DFT results

Within r2SCAN with HSE06 band edges, a Cl dopant on an O site (Cl_O) in zircon-type HfO₄Si is found to have a (+1/−1) transition level above the valence band of 5.03 eV and a (+1/−1) transition level below the conduction band of 2.21 eV.
Ca on Al's site in Ca3Al2N4 (space group C2/c) was studied in r2SCAN with HSE06 band edges (remark: further charges may be stable), where its (0/−1) acceptor level above the valence band equals 1.14 eV and its (0/−1) acceptor level below the conduction band equals 2.60 eV.
A La–La defect pair (La_Al–La_Al) in sapphire (Al₂O₃) was studied in PBE0, where its (+2/+1) double donor level above the valence band equals 0.91 eV, its (+1/0) donor level above the valence band equals 1.44 eV and its (0/−1) acceptor level above the valence band equals 8.44 eV.
Within r2SCAN+rVV10 with HSE06 band edges, a vacant Zn site (Vac_Zn) in defect chalcopyrite Ga₂Te₄Zn is found to have a (0/−1) acceptor level above the valence band of 0.22 eV, a (0/−1) acceptor level below the conduction band of 1.59 eV, a (−1/−2) double acceptor level above the valence band of 0.48 eV and a (−1/−2) double acceptor level below the conduction band of 1.32 eV.
A vacant P site (Vac_P) in HgP₂ (space group P4₃2₁2) (crystallographic site 8b, atomic coordinates (0.02, 0.02, 0.63)) was studied in r2SCAN with HSE06 band edges (remark: further charges may be stable), where its (0/−1) acceptor level above the valence band equals 0.75 eV and its (0/−1) acceptor level below the conduction band equals 1.07 eV.
A Br dopant on a S site (Br_S) in PRuS (space group P2₁/c) was studied in DFT-HSE06, where its (+1/0) donor level above the valence band equals 0.64 eV, its (+1/0) donor level below the conduction band equals 0.60 eV, its (0/−1) acceptor level above the valence band equals 0.95 eV and its (0/−1) acceptor level below the conduction band equals 0.29 eV.
B on Ge's site in Sr2AlGeP (space group P21/m) was studied in DD-RSH-CAM, where its (0/−1) acceptor level above the valence band equals 0.40 eV and its (0/−1) acceptor level below the conduction band equals 0.27 eV.
Within DD-RSH-CAM, an As dopant on an O site (As_O) in ordered Hf₀.₅Zr₀.₅O₂ (space group P2₁) (site at 0.43 0.14 0.37, multiplicity 2, Wyckoff letter a) (remark: further charges may be stable) is found to have a (+3/+1) transition level above the valence band of 3.23 eV, a (+3/+1) transition level below the conduction band of 3.51 eV, a (+1/−1) transition level above the valence band of 3.91 eV and a (+1/−1) transition level below the conduction band of 2.82 eV.